Calculated properties

the loss of one Cl atom from adsorbed MoCl₂ to the Mo(110) surface, leaving MoCl* and Cl*, at a nitrogen precoverage of 7.1 atoms per nm² (periodic surface cell of 1.12 square nanometres) was studied in RPBE//rev-vdW-DF2 (remark: the saddle has no imaginary mode on a rigid slab; the layer rearranges into a higher form than its reference, and a lower one may exist), where its energy of the transition state less that on the clean surface, both relative to the gas equals 0.35 eV.

Within r2SCAN+rVV10//rev-vdW-DF2, O₂* → 2 O* on acac-precovered Ir(111) (1.9 acac/nm²) (1.61 nm² cell, acac: acetylacetonate) (remark: the same calculation in rev-vdW-DF2 missed its lab check on clean surfaces' barriers; the barrier may be too high, as the path starts above the reactants' lowest state; the clean surface's cell may differ in width) is found to have an energy of the transition state less that on the clean surface, both relative to the gas of -0.06 eV.

Within RPBE//rev-vdW-DF2, the reaction Ru(C2H5)Cp(CO)2* + O* → Ru(C2H4)Cp(CO)2* + OH* on Ru(0001) precovered with 7.5 O per nm² (periodic surface cell of 1.59 square nanometres) (remark: the clean surface's cell may differ in width) is found to have an energy of the transition state less that on the clean surface, both relative to the gas of 1.76 eV.

the reaction Rh(acac)(CO)2* → Rh(acac)(CO)* + CO* on Rh(111) precovered with 10.2 Si per nm² (1.57 nm² cell, acac: acetylacetonate) was studied in rev-vdW-DF2 (remark: this method missed its lab check on clean surfaces' barriers; it binds differently on the clean surface), where its energy of the transition state less that on the clean surface, both relative to the gas equals 0.87 eV.

Within RPBE//rev-vdW-DF2, the reaction Al(Me-amd)(CH3)* → Al(Me-amd)* + CH3* on Al-terminated θ-CuAl2(001) precovered with 8.2 N per nm² (1.46 nm² cell, Me-amd: N,N'-dimethylacetamidinate) (remark: the saddle has no imaginary mode on a rigid slab; the surface itself rearranges; the search may have missed a lower arrangement of the layer; may include a further rebuilding of the surface; it binds differently on the clean surface) is found to have an energy of the transition state less that on the clean surface, both relative to the gas of 0.59 eV.